Simulation summary

TaRuB (Pmma, no. 51) by r2SCAN -> magnetization M 0.00 μB/atom